## ordered W0.5Mo0.5S1.5Se0.5, atomically thin sheet, +2% in-plane uniaxial strain perpendicular to the shortest lattice vector
HISS results
remark: doubtful
hole effective mass mh* harmonically averaged over directions: 0.386 m_0

## C22H32S4 in P-1
PBEsol+D3 results
hole effective mass mh* harmonically averaged over directions: 2.116 m_0